Within B2GP-PLYP-D3(BJ)//ωB97X-D3(BJ), the gas-phase dissociative electron attachment e⁻ + Mo(OMe) → Mo + OCH3⁻ (remark: not checked against measurements) is found to have a thermochemical threshold energy at 0 K of 1.64 eV.